DFT results

Q: What does B3LYP-D4/C-PCM give for the first transition state in the aqueous cleavage of the Ti-N bond of Ti(OH)3-NHTi(OH)3 (a cluster model of the oxidised surface of a nitride of Ti) by two HF (3 further explicit waters, etchant at 1 mol/L, its parts already together, a path on which the metal first binds the new group; at this point: Ti-F forms and H transfer)?
A: The Ti-N distance (bond to the leaving group) is 2.134 Å, the magnitude of the imaginary frequency is 80 cm-1, the Ti-F distance (forming bond) is 3.114 Å and the angle between the forming bond and the bond to the leaving group is 75 degrees.

Task: estimate the ωB97X-D3(BJ) result for gaseous Ti(NCO)(OMe)3⁺ (doublet, cation of: (isocyanato)trimethoxotitanium).
Answer: Ti-N distance 1.868 Å, shortest Ti-O distance (center to ligand) 1.721 Å, longest Ti-O distance (center to ligand) 2.058 Å, smallest N-Ti-O angle 104 degrees, largest N-Ti-O angle 114 degrees and smallest O-Ti-O angle 105 degrees